Computed values

Task: estimate the LAK on r2SCAN geometries result for an O atom (bonded to 1 In and 2 Ga; to 1 In, 2 Ga and 1 Zn without the defect; 3.97 Å from the defect) at interstitial H (charge -1; as a hydroxyl; nearest metals Ga at 2.2 Å, Zn at 2.4 Å, Ga at 2.4 Å, In at 2.9 Å and Ga at 3.0 Å) in InGaZnO4 in the amorphous state (remark: such values missed their lab check; a learned potential made the glass; metals trap two of the electrons, and in HSE06 such forms are almost never as stable as charge +1; includes a lasting rearrangement of the glass).
Answer: ¹⁷O NMR quadrupolar coupling parameter C_Q 4.92 MHz